DFT results

ωB97M(2)//PBE0-D3(BJ) run on gas-phase reaction SnMe3I → SnMe2I + Me finished: bond dissociation enthalpy at 298 K = 291.6 kJ/mol
r2SCAN-D4//PBE0-D3(BJ) run on gas-phase reaction SnCl3(acac) → SnCl2(acac) + Cl, acac: acetylacetonato finished: bond dissociation enthalpy at 298 K = 337.1 kJ/mol
ωB97M(2)//PBE0-D3(BJ) run on gas-phase reaction Ru(nacnac)2 → Ru(nacnac) + nacnac, nacnac: N,N'-dimethyl-2,4-pentanediiminato (remark: not checked against measurements; a ground state's spin is unsure) finished: bond dissociation enthalpy at 298 K = 455.9 kJ/mol
ωB97M(2)//PBE0-D3(BJ) run on the gas-phase reaction TaMe5 → TaMe4 + Me finished: bond dissociation enthalpy at 298 K = 242.5 kJ/mol
ωB97M(2)//PBE0-D3(BJ) run on the gas-phase reaction GaH2(CF3) → GaH(CF3) + H (remark: not checked against measurements) finished: bond dissociation enthalpy at 298 K = 339.5 kJ/mol
CCSD(T)//PBE0-D3(BJ) run on gas-phase reaction GeFCl3 → GeCl3 + F finished: bond dissociation enthalpy at 298 K = 503.8 kJ/mol
PBE0-D3(BJ) run on gas-phase reaction MoCp(allyl)(CO)2 → Mo(allyl)(CO)2 + Cp (remark: not checked against measurements; a ground state's spin is unsure) finished: bond dissociation enthalpy at 298 K = 466.2 kJ/mol, reaction entropy at 298 K and 1 bar = 227 J/(mol K)
r2SCAN-D4//PBE0-D3(BJ) run on gas-phase reaction GeMe → Ge + Me finished: bond dissociation enthalpy at 298 K = 241.0 kJ/mol